Simulation summary

1. SnSi7 in I-42m, on the lattice of GeSi7: DFT-r2SCAN minimum optical phonon frequency ω_min at the Γ point (imaginary modes negative) 105.9 cm^-1
2. Cu2AlGaO4 in R-3m: DFT-PBEsol minimum optical phonon frequency ω_min at the Γ point (imaginary modes negative) 62.11 cm^-1, average high-frequency dielectric constant 5.885, direction-averaged n(0) 2.426, birefringence (ne − no) -0.333
3. Ca2InSbO6 in R3: DFT-PBEsol minimum optical phonon frequency ω_min at the Γ point (imaginary modes negative) 160.8 cm^-1, average high-frequency dielectric constant 4.267, direction-averaged n(0) 2.066, birefringence (ne − no) -0.024
4. Ca3Au2Zn2Sb4 in P-3m1: PET-MAD-S 1.6 (machine-learned potential) minimum optical phonon frequency ω_min at the Γ point (imaginary modes negative) 27.79 cm^-1
5. BaIrPtO6 in P312: MACE-MPA-0 (machine-learned potential) minimum optical phonon frequency ω_min at the Γ point (imaginary modes negative) 83.71 cm^-1
6. CuAl2SbSe2 in I-4m2: PET-MAD-S 1.6 (machine-learned potential) minimum optical phonon frequency ω_min at the Γ point (imaginary modes negative) 62.79 cm^-1
7. NbHfPt2Te8 in C2/m: rVV10 minimum optical phonon frequency ω_min at the Γ point (imaginary modes negative) 25.66 cm^-1
8. V6WSi in Pm-3: DFT-PBEsol minimum optical phonon frequency ω_min at the Γ point (imaginary modes negative) 141.1 cm^-1
9. Cd2HgSe2Te in P3m1: DFT-PBEsol minimum optical phonon frequency ω_min at the Γ point (imaginary modes negative) 22.88 cm^-1, spectral reflectance at 589 nm 32.71 %, 589 nm refractive index 3.398, extinction coefficient at 589 nm 0.925, 193 nm refractive index 1.818, extinction coefficient at 193 nm 1.952
10. carbon disulphide (CS2) in Pnma, at 0.5 GPa: PBEsol+D3(BJ) minimum optical phonon frequency ω_min at the Γ point (imaginary modes negative) 28.55 cm^-1
11. Hf2FeN in P63/mmc: DFT-HSE06 (remark: doubtful) minimum optical phonon frequency ω_min at the Γ point (imaginary modes negative) 49.46 cm^-1
12. Cd2Hg3Te5 in I-4m2: DFT-r2SCAN minimum optical phonon frequency ω_min at the Γ point (imaginary modes negative) 18.76 cm^-1
13. MgCdSeTe in R3m, +2% biaxial strain in the (10-10) plane, other dimensions held: DFT-PBEsol minimum optical phonon frequency ω_min at the Γ point (imaginary modes negative) 41.85 cm^-1
14. SrAsF in Cmcm: DFT-PBEsol minimum optical phonon frequency ω_min at the Γ point (imaginary modes negative) 87.52 cm^-1
15. C6H3Cl2NO2 in P21/m, at 2 GPa: rVV10 minimum optical phonon frequency ω_min at the Γ point (imaginary modes negative) 27.17 cm^-1
16. CdH2F4 in Fddd: vdW-DF2 minimum optical phonon frequency ω_min at the Γ point (imaginary modes negative) 29.05 cm^-1